PtAu4 [R-3m], lead-for-platinum substitution, 1 in 7 by rev-vdW-DF2 (remark: doubtful: it includes the strain energy of another functional's geometry) -> substitutional energy 0.73 eV
Hf2ZrS6 [C2/m] by HSE06@PBE -> calculated VBM–CBM gap 1.67 eV
HfC (hafnium monocarbide) [P63/mmc], neutral vacant hafnium site, 32-atom cell by PBE -> N(E) within ~0.4 eV of E_F 0.267 states/eV per atom
rhombohedral CrCl3 [R-3], sheet, 1 layer by PBE+D2 -> largest single-site spin moment (m_max) 2.660 μ_B